First-principles data

BEEF-vdW on rescaled rev-vdW-DF2 geometries gives migration of the N atom deeper into Pt at its (111) surface (2.1 N atoms/nm², from its most stable site on the surface to that up to 2.15 Å deep) an overall energy barrier without zero-point correction of 0.83 eV.
r2SCAN+rVV10 predicts that the added Al atom (originally bonded to 5 F) carrying 2 Cl (the surface has 2 F fewer) on α-AlF₃(011̄2) + 1 AlF₃ (1.92 nm² cell) (remark: a state may be metastable) has a QTAIM charge of the Al atom of 2.57 e, a total ligand charge by Bader partitioning of -1.60 e, a displacement of the Al atom away from the surface of 0.13 angstrom, a shortest Al-surface bond distance, d_min of 1.81 angstrom and a number of remaining Al–surface bonds of 3.
one-shot HSE06 on r2SCAN+rVV10 orbitals and geometries gives a free-standing (112) slab of tetragonal (P42/nmc) HfO₂ with 6 cation layers (indexed on a 3.6 × 3.6 × 5.2 Å cell, bare, held to its symmetry) (remark: not checked against measurements) a ΔE_bulk of the parent phase relative to the m-phase (P21/c) of 155.5 meV per cation.
rev-vdW-DF2//r2SCAN+rVV10 gives the reaction Mo(PhEt)2 → C16H19Mo* + H* (by C-H scission; Mo(PhEt)2 = bis(ethylbenzene)molybdenum) on Ru (0001), bare (1.01 nm² cell) (remark: r2SCAN+rVV10 missed its lab check on barriers; crowded by its periodic images; the adsorbed molecule has a nearly broken bond) an activation barrier relative to the adsorbed state of 0.29 eV.
PBEsol on HSE06 geometries predicts that Fe(Sn) in rutile tin dioxide in P4₂/mnm (charge +1, spin 3/2, about D2h symmetry, nucleus: Sn with 6 O at 2.04 to 2.12 Å, 3.17 Å from the atom with the most spin, mean of 2 alike) (remark: the ground state is unsure) has a Voronoi spin population of the atom of 0.009 electrons.
HSE06 gives Fe(La) in A-lanthana (in its lowest form at each charge) (remark: the supercell may bias an open shell's anisotropy; not checked against measurements) a variation in defect formation energy with Fermi level at the top of the valence band, charge state +2, isotropic volume change of -1.5% of -10 meV, a variation in defect formation energy with Fermi level at the top of the valence band, charge state +2, isotropic volume change of +1.5% of -2 meV, a formation enthalpy change of the defect in charge state +2 with -2% equibiaxial strain in the (001) plane, Fermi energy at the valence-band edge of -256 meV, a formation enthalpy change of the defect in charge state +2 with +2% equibiaxial strain in the (001) plane, Fermi energy at the valence-band edge of 340 meV, a change in defect formation energy at -1% strain under uniaxial stress along [100] for charge state +2, most favorable orientation, Fermi level at the VBM of 13 meV and a change in defect formation energy at +1% strain under uniaxial stress along [100] for charge state +2, most favorable orientation, Fermi level at the VBM of 35 meV.
binary-encounter-Bethe (BEB) theory on Hartree-Fock orbitals with an ωB97M-V threshold gives gaseous As(tBu)Cl2 (name: (tert-butyl)dichloroarsine) (remark: not checked against measurements) a total ionisation cross section σ_ion for 70 eV electrons of 19.8 Å², a total ionisation cross section σ_ion for 100 eV electrons of 19.1 Å², a total ionisation cross section σ_ion for 200 eV electrons of 14.9 Å², a total ionisation cross section σ_ion for 500 eV electrons of 8.59 Å² and a total ionisation cross section σ_ion for 1000 eV electrons of 5.17 Å².
LDA predicts that polar orthorhombic (Pca21) HfO2 with Al on 3.12% of the cation sites, Gd on 3.12% of the cation sites and compensating vacancies on 1.56% of the O sites (stress-free, one quasi-random Hf30AlGdO63 cell, single domain, axis 1 the long one and 3 along the polarization as counted from fluorite) (remark: not checked against measurements) has a piezoelectric tensor component e33 of -1.52 C/m2, a piezoelectric tensor component e31 of -1.37 C/m2, a piezoelectric tensor component e32 of -1.36 C/m2, a piezoelectric tensor component e15 of -0.13 C/m2 and a piezoelectric tensor component e24 of 0.76 C/m2.
HSE06-D3(BJ)//r2SCAN+rVV10 with a ωB97M-V cluster correction gives the etch step (*N)2(*NH)SiCl + H2O(g) → (*N)2(*NH)Si(OH) + HCl(g) (H2O replacing Cl) on β-Si3N4(0001) with 6.0 Cl and 6.0 NH per nm² (1.50 nm² cell) (remark: r2SCAN+rVV10 missed its lab check on barriers) an Ea (from the adsorbed state) of 1.41 eV, a TS energy relative to isolated reactants of 1.26 eV, a reverse barrier from the adsorbed products of 1.72 eV and an effective barrier (largest energy rise from an earlier to a later state along the pathway, including desorption) of 1.41 eV.
HSE06 on r2SCAN geometries gives the intrinsic SF on (111) in aluminum arsenide in F4̄3m (under 2% compressive biaxial strain in the plane) a change in electron potential energy across the fault in the direction of the cation face of 0.036 eV.
HSE06 ΔSCF on r2SCAN+rVV10 geometries predicts that an Al atom (in C2H6Al; bonded to 2 C, and to 2 O of the surface) of the adsorbed product of the step O-H* + AlMe3 → O-AlMe2* + CH4 on amorphous InGaZnO₄ with a surface OH density of 6.9 nm⁻² (coverage 0.86 per nm²) (remark: not checked against measurements; one small patch, and a learned potential made the glass; the surface is metastable, as it has a lower form; the product may have lower forms) has a XPS chemical shift of Al 2p3/2 with respect to Al bound to 3 C in gaseous trimethylaluminium of -1.85 eV.
r2SCAN+rVV10 on rescaled rev-vdW-DF2 geometries predicts that substitutional Ge at the Co site 0.7 Å below the Si-terminated CoSi₂(111) surface (Ge relaxes off the site) (remark: the same calculation in rev-vdW-DF2 missed its lab check on pure metals; the thin clean slab is slightly more stable with its upper planes slid) has an energy to replace one cobalt atom with germanium, using solid germanium and ferromagnetic solid cobalt as reservoirs of 0.96 eV and an energy of segregation from the corresponding site 3.8 Å deep to this site (negative if favorable) of -1.23 eV.
LAK on r2SCAN geometries predicts that a Ga atom (neighbours O at 1.81, 1.84, 1.87 and 1.89 Å; nearest metal Zn at 2.84 Å; 4.74 Å from the defect) at an O vacancy (charge +1; the missing O was bonded to 1 Ga and 2 Zn; nearest metals Zn at 1.5 Å, Zn at 1.8 Å, Ga at 2.9 Å, Zn at 3.0 Å and Zn at 3.5 Å) in amorphous Ga-Zn oxide (Ga:Zn = 1:5) (remark: not checked against measurements; a learned potential made the glass; it may ionize in a larger cell; the isotropic part lacks core polarization; this form is never the stable one in HSE06) has an isotropic ⁶⁹Ga hyperfine interaction A_iso of 67.7 MHz, a ⁶⁹Ga principal hyperfine coupling (smallest in magnitude) of 65.3 MHz, an intermediate-magnitude principal component of the gallium-69 hyperfine interaction of 65.4 MHz and a largest-magnitude principal value of the ⁶⁹Ga hyperfine tensor of 72.5 MHz.
r2SCAN on HSE06 geometries gives Nᵢ–Cᵢ in 4H-silicon carbide (4H polytype, charge 0, spin 1/2, about C1 symmetry, nucleus: Si with 4 C at 1.84 to 1.89 Å, 2.75 Å from the atom with the most spin) (remark: this charge is never the stable one) a Voronoi spin population of the atom of 0.039 electrons.
RPBE-D3//r2SCAN+rVV10 gives 3-hexyne adsorbed on Si(100)-(2×1), with one Cl on each dimer atom (coverage 0.85 per nm², intact) (remark: not checked against measurements; at best metastable, as a reacted form is lower in r2SCAN+rVV10) a binding energy to the surface (negative if bound) of -0.39 eV.
LAK on r2SCAN geometries gives an O atom (bonded to 1 In and 2 Ga; 3.36 Å from the defect) at an O vacancy holding one H (charge -1; as H on metal; the missing O was bonded to 1 In and 2 Ga; nearest metals Ga at 1.8 Å, In at 2.1 Å, Ga at 2.7 Å, In at 3.2 Å and Zn at 3.3 Å) in amorphous mixed oxide of indium, gallium and zinc in the atomic proportions 2:1:1 (remark: such values missed their lab check; a learned potential made the glass; it may ionize in a larger cell; metals trap two of the electrons, and in HSE06 such forms are almost never as stable as charge +1; includes a lasting rearrangement of the glass) a C_Q(¹⁷O) of 4.63 MHz.
a collision-limit estimate on ωB97M-V//PBE0-D3(BJ) predicts that the gas-phase reaction Te(NHMe)2 → Te(NHMe) + NHMe (remark: not checked against measurements) has an upper-bound log10 k(p→∞) at 200 °C, with k in s⁻¹ of -2.6, an upper-bound log10 k(p→∞) at 300 °C, with k in s⁻¹ of 1.2 and an upper-bound log10 k(p→∞) at 400 °C, with k in s⁻¹ of 3.8.
DD-r2SCAN predicts that Fe(Al) in alpha-aluminum oxide (net spin 5 μB at charge 0 and 4 μB at charge -1) (remark: such values missed their lab check) has a PL band width W(0 K) for electron capture by the 0 state of 0.75 eV and a luminescence band width at 0 K for capture of a hole by the defect with charge -1 of 0.75 eV.
PBE0-D3(BJ) gives the gas-phase reaction BF3(PH3) → BF3 + PH3 (remark: a ligand is only loosely held) a d(B-P) to the leaving ligand in the reactant of 2.893 angstrom, a Wiberg-Mayer bond order to the leaving group (total) of 0.16, a net Bader charge on the leaving group in the reactant of 0.07 e and a De (frozen fragment geometries) of 22 kJ mol⁻¹.
ωB97M-V//PBE0-D3(BJ) predicts that the gas-phase reaction TeCl(OH) → TeCl + OH (remark: not checked against measurements; spin-orbit coupling is treated only roughly) has a bond dissociation enthalpy (BDE) at 298 K of 262.1 kJ mol⁻¹, a Gibbs free energy change of the reaction at 298 K and 1 bar of 224 kJ mol⁻¹, a Gibbs free energy change of the reaction at 500 K and 1 bar of 198 kJ mol⁻¹ and a Gibbs free energy change of the reaction at 700 K and 1 bar of 172 kJ mol⁻¹.
r2SCAN + T-matrix and Boltzmann transport gives I(P) in cubic indium phosphide in F4̄3m (charge +2, no free-carrier scattering, 1e20 defects/cm³) (remark: this method missed its lab check on dopants that give free carriers; the defect's scattering is probably a little low) a 200 K lattice thermal conductivity of 25.6 W m⁻¹ K⁻¹, a 400 K lattice thermal conductivity of 14.8 W m⁻¹ K⁻¹ and a 600 K lattice thermal conductivity of 10.6 W m⁻¹ K⁻¹.
r2SCAN+rVV10 predicts that Zn:Hf₀.₅Zr₀.₅O₂ in the antipolar Pbca phase, 6.25 cation% Zn, with compensating V_O on 3.12% of O sites (stress-free, one quasi-random Hf15Zr15Zn2O62 cell) has an ECN of Zn of 5.1, a mean bond length around Zn of 2.103 angstrom, an ECN of Hf of 6.6, a mean bond length around Hf of 2.121 angstrom, an ECN of Zr of 6.7 and a mean bond length around Zr of 2.146 angstrom.
ωB97M-V//ωB97X-D3(BJ) gives the gas-phase dissociative ionization e⁻ + SnF4(py) → SnF4⁺ + pyridine + 2 e⁻ (py: pyridine) (remark: not checked against measurements) a thermodynamic threshold (T = 0 K) of 15.32 eV.
RPBE-D3//r2SCAN+rVV10 predicts that AlCl₃ adsorbate on a fluorinated wz-ZnO(0001) slab with 5.6 bridging F per nm² (coverage 0.92 per nm², intact) (remark: not checked against measurements; partly dissociated, with a bond stretched by over 18%; the slab has an unscreened polarization field; counts from the monomer, though the vapour can be largely dimers; at best metastable, as a reacted form is lower in r2SCAN+rVV10; a bond of the surface opens) has a binding energy to the surface (negative if bound) of -3.21 eV.